Computed values

Crystal & System & Method & Remark & Core-level N 1s binding energy (from the vacuum level of the adsorbate-free surface, calibrated to one measured line) [eV] & Core-level N 1s binding-energy shift (relative to the substrate's own line) [eV] & Initial-state part of the N 1s shift (relative to the substrate's own line) [eV] & Final-state (screening) part of the N 1s shift (relative to the substrate's own line) [eV] \\
\hline
β-Si₃N₄(0001) (6.0 NH₂/nm², 6.0 NH/nm²) & N atom (in BCl2H5HfN3; bonded to 2 H, B and Hf) of the adsorbed product of the step Hf-N-H* + BCl3 → Hf-N-BCl2* + HCl (earlier: HfCl4 binds at N-H and loses Cl as HCl, then NH3 replaces the grafted group's Cl with NH2, releasing HCl (three times)), adsorbate coverage of 0.67 per nm² & r2SCAN ΔSCF on r2SCAN+rVV10 geometries & its lab check passed, but had no case like this; the product may have lower forms & 402.46 & 2.04 & 1.00 & 1.04 \\